anatase TiO2 supercell of 12 formula units with 2 Ti replaced by Er and 1 O vacancy, lowest-energy configuration found, zero stress, space group P1, axes of the ideal anatase cell with a ≤ b; PBEsol on r2SCAN+rVV10 geometries (remark: not checked against measurements); average titanium Born charge along a: 6.07 e; average Born effective charge of Ti along the b axis: 5.28 e; average Born effective charge of Ti along the c axis: 5.30 e; average erbium Born charge along a: 4.18 e; average Born effective charge of Er along the b axis: 4.10 e; average Born effective charge of Er along the c axis: 4.19 e